Simulation summary

formula	system	functional	remark	nuclear quadrupole coupling constant C_Q of ⁷¹Ga [MHz]
low-density a-InGaZnO4 (ρ = 4.75 g/cm³)	Ga atom (bonded to 4 O at 1.81 to 1.88 Å) (the lower in coupling of 2 such), defect-free quenched configuration #1	HSE06 on r²SCAN geometries	such values missed their lab check; a learned potential made the glass	-18.3